DFT results

* Na5GaGe2 (P21/m), share: 50: HSE06 with 50% exact exchange band gap by HSE06 with 50% exact exchange 0.88 eV